one F adatom on unsupported puckered single-layer SnS
functional: HSE06
remark: not checked against measurements
binding energy of the free neutral atom to the sheet (positive if bound): 2.91 eV

intralayer C interstitial in free-standing monolayer 1T-PtSe2
functional: rev-vdW-DF2
remark: the same atoms are lower as another defect; not checked against measurements
binding energy of the free neutral atom to the sheet (positive if bound): 4.10 eV

free-standing 2H-MoSe2 monolayer with an Ni interstitial inside the layer
functional: rev-vdW-DF2
remark: the same atoms are lower as another defect; not checked against measurements
binding energy of the free neutral atom to the sheet (positive if bound): 2.62 eV

an adatom of Se on the S face on free-standing monolayer WSSe (Janus 2H)
functional: r2SCAN+rVV10
remark: not checked against measurements
binding energy of the free neutral atom to the sheet (positive if bound): 1.37 eV

an adatom of O on the Se face on free-standing monolayer MoSSe (Janus 2H)
functional: HSE06
remark: not checked against measurements
binding energy of the free neutral atom to the sheet (positive if bound): 2.15 eV

substrate-free 1L 2H-MoTe2 with one Co adatom
functional: r2SCAN+rVV10
remark: the same atoms are lower as another defect; not checked against measurements
binding energy of the free neutral atom to the sheet (positive if bound): 2.03 eV

one F adatom on unsupported puckered single-layer GeS
functional: r2SCAN+rVV10
remark: not checked against measurements
binding energy of the free neutral atom to the sheet (positive if bound): 3.24 eV

free-standing single layer of 1T-SnS2 with one adsorbed indium atom
functional: rev-vdW-DF2
remark: depends on the cell's size; not checked against measurements
binding energy of the free neutral atom to the sheet (positive if bound): 2.56 eV

Bi adatom on free-standing monolayer phosphorene
functional: rev-vdW-DF2
remark: not checked against measurements
binding energy of the free neutral atom to the sheet (positive if bound): 1.04 eV

interstitial H inside the layer in free-standing monolayer 2H-WSe2
functional: r2SCAN+rVV10
remark: not checked against measurements
binding energy of the free neutral atom to the sheet (positive if bound): 0.95 eV

free-standing 2H-WS2 monolayer with an Mn interstitial inside the layer
functional: HSE06
remark: the same atoms are lower as another defect; not checked against measurements
binding energy of the free neutral atom to the sheet (positive if bound): -4.46 eV

isolated Mo adatom on an unsupported hBN monolayer
functional: rev-vdW-DF2
remark: not checked against measurements
binding energy of the free neutral atom to the sheet (positive if bound): 0.26 eV

free-standing single layer of 1T-ZrSe2 with one adsorbed aluminum atom
functional: HSE06
remark: depends on the cell's size; not checked against measurements
binding energy of the free neutral atom to the sheet (positive if bound): 2.34 eV

Hf adatom on a freestanding InSe monolayer
functional: HSE06
remark: the same atoms are lower as another defect; not checked against measurements
binding energy of the free neutral atom to the sheet (positive if bound): 4.09 eV

an adatom of C on free-standing monolayer 2H-MoS2
functional: r2SCAN+rVV10
remark: the same atoms are lower as another defect; not checked against measurements
binding energy of the free neutral atom to the sheet (positive if bound): 2.28 eV

O adatom on a freestanding GaTe monolayer
functional: rev-vdW-DF2
remark: the same atoms are lower as another defect; not checked against measurements
binding energy of the free neutral atom to the sheet (positive if bound): 3.90 eV

O adatom on a freestanding BiOCl monolayer
functional: r2SCAN+rVV10
remark: the same atoms are lower as another defect; not checked against measurements
binding energy of the free neutral atom to the sheet (positive if bound): 0.45 eV

free-standing single layer of 1T-HfS2 with one adsorbed fluorine atom
functional: rev-vdW-DF2
remark: depends on the cell's size; not checked against measurements
binding energy of the free neutral atom to the sheet (positive if bound): 2.99 eV